DFT results

strained hexagonal BN (ε = (+1, +1)%) with C impurities at (0,-1), (0,0) and (2,1) on the boron sublattice and at (0,-1), (0,1) and (1,0) on the nitrogen sublattice was studied in r²SCAN Berry phase and orbital centroids, where its difference dipole moment equals 20.2 D.